Calculated properties

We ran WC on Y₆SnSiC₂ (space group #225) and found that its density of states within about 0.4 eV of the Fermi level is 0.423 states/eV per atom.
We ran rVV10 on CuPbSeTe (space group #26) (fixed SnPbSeTe cell) and found that its density of states within about 0.4 eV of the Fermi level is 0.789 states/eV per atom and its highest zone-centre vibration of the computed cell is 204.6 cm⁻¹.
We ran HISS on Pt₂InF₈ (space group #12) (+3% biaxial strain parallel to (010), zero out-of-plane strain) and found that its density of states within about 0.4 eV of the Fermi level is 0.171 states/eV per atom.
We ran hybrid DFT (HSE06) on Fe2AlV (space group Cmmm) (remark: doubtful: the average over energy may be far from the value at the Fermi level itself, and can even change the other way) and found that its density of states within about 0.4 eV of the Fermi level is 0.197 states/eV per atom.
We ran DFT (PBEsol) on Na₂AgAuF₄ (space group #6) and found that its density of states within about 0.4 eV of the Fermi level is 0.248 states/eV per atom and its highest zone-centre vibration of the computed cell is 365.2 cm⁻¹.
We ran DFT (r2SCAN) on Zr₈Pt₂CuNi (space group #139) and found that its density of states within about 0.4 eV of the Fermi level is 0.706 states/eV per atom, its highest zone-centre vibration of the computed cell is 229.4 cm⁻¹ and its energy of mixing from Zr4PtCu and Zr4PtNi in the P4/mmm structure is 6.025 meV/atom.
We ran DFT (LDA) on MgRuO₄ (space group #30) ((001) biaxial strain, ε = +1.6%) and found that its density of states within about 0.4 eV of the Fermi level is 0.605 states/eV per atom, its energy relative to the unstrained cell is 3.582 meV/atom and its mean in-plane stress, positive in tension is 3.925 GPa.
We ran DFT (LDA) on Hf2VPd2 (space group I4/mmm) and found that its density of states within about 0.4 eV of the Fermi level is 0.865 states/eV per atom, its spin polarisation near the Fermi level is -3.16 % and its largest spin moment on one atom is 1.860 μB.
We ran DFT (r2SCAN) on W₃SnSe₄Te₄ (space group #25) and found that its density of states within about 0.4 eV of the Fermi level is 0.260 states/eV per atom.
When La₆AsP₃Se₂ (space group #5) is calculated with HSEsol+SOC, the density of states within about 0.4 eV of the Fermi level is 0.267 states/eV per atom and the energy of mixing from La3As2Se and La3P2Se in the Immm structure is 1.031 meV/atom.
We ran hybrid DFT (HSE06) on AlIn3PAs3 (space group Cm) and found that its density of states within about 0.4 eV of the Fermi level is 0.382 states/eV per atom and its energy of mixing from In4PAs3 and Al4PAs3 in the C2/m structure is 16.78 meV/atom.
We ran hybrid DFT (HSE06) on Mo₅S₂Se₆Te₂ (space group #156) (fixed Hf₅S₂Se₆Te₂ cell) and found that its density of states within about 0.4 eV of the Fermi level is 0.470 states/eV per atom, its spin polarisation near the Fermi level is 70.10 % and its largest spin moment on one atom is 2.184 μB.